monoclinic Pt₂Ni₂GeSi₃ (space group Pm, monoclinic) was studied in GGA-PBE, where its atomic volume equals 14.1 Å3/atom.
Within GGA-PBE, Ti4MoN5 (space group R-3m) (+2% biaxial strain in the (0001) plane) is found to have a unit-cell edge length a of 3.056 angstrom, a c-axis lattice parameter of 36.80 angstrom, a theoretical density of 5.982 g/cc, a mean nearest-neighbour distance of 2.141 angstrom, a distance from titanium to the closest atom in its first coordination shell of 2.129 angstrom and a maximum first-shell bond length around titanium of 2.147 angstrom.
NaAg4P2 (space group R-3m) was studied in PBE+D3(BJ) (remark: doubtful: it includes the strain energy of another functional's geometry), where its E_f equals 0.02 eV/atom.
rutile-type palladium(II) fluoride (space group P4₂/mnm, tetragonal) was studied in GGA-PBEsol (remark: doubtful: the cells may be in different spin or electronic states, so their differences needn't come from the stated change), where its electronic DOS in a window of about ±0.2 eV centered on the Fermi energy equals 0.767 states/eV per atom.